Calculated properties

Formula	Space group	Method	Remark	Result
Ti4AuIn3	P4/mmm	SCAN+rVV10	-	mean density of states in a window of roughly ±0.2 eV centred on EF 0.784 states/eV per atom
Mg1 Se1 Te2 Zn2	Immm	SevenNet-0 (machine-learned potential)	without LO-TO splitting	maximum zone-center phonon frequency (no LO-TO splitting) 205 cm-1